PBEsol+DMFT predicts that monoclinic Fe6 Pd1 Pt1 (Cm) has a largest local d moment surviving at long times in the paramagnet of 2.098 μB and a largest unscreened (instantaneous) d-shell local moment of 2.541 μB.
PBEsol+DMFT gives trigonal Mo2 S8 Sn1 (P-3m1) a largest local d moment surviving at long times in the paramagnet of 0.000 μB, a largest unscreened (instantaneous) d-shell local moment of 1.731 μB and a mass enhancement factor of 1.009.
PBEsol+DMFT predicts that rhombohedral Cr6 Fe7 (R-3m) has a largest local d moment surviving at long times in the paramagnet of 0.644 μB, a largest unscreened (instantaneous) d-shell local moment of 2.237 μB and a mass enhancement factor of 1.590.
PBEsol+DMFT predicts that orthorhombic manganese tetraboride (Pnnm) (+3% biaxial (100) strain at constant perpendicular cell length) has a largest local d moment surviving at long times in the paramagnet of 0.533 μB, a largest unscreened (instantaneous) d-shell local moment of 1.825 μB and a mass enhancement factor of 2.159.
PBEsol+DMFT predicts that V3CrN4 (R-3m) has a largest local d moment surviving at long times in the paramagnet of 2.182 μB and a largest unscreened (instantaneous) d-shell local moment of 2.626 μB.
PBEsol+DMFT predicts that cubic Au3 Mo4 O12 (Im-3) (-2% equibiaxial strain in (001)) has a largest local d moment surviving at long times in the paramagnet of 0.179 μB, a largest unscreened (instantaneous) d-shell local moment of 1.650 μB and a mass enhancement factor of 1.189.
PBEsol+DMFT predicts that CsCoS2 (Immm) (-1.5% biaxial strain in the (100) plane) has a largest local d moment surviving at long times in the paramagnet of 0.663 μB, a largest unscreened (instantaneous) d-shell local moment of 1.661 μB and a mass enhancement factor of 1.649.
PBEsol+DMFT gives rhombohedral Re3 Sb2 V3 (R32) a largest local d moment surviving at long times in the paramagnet of 0.210 μB, a largest unscreened (instantaneous) d-shell local moment of 1.871 μB and a mass enhancement factor of 1.189.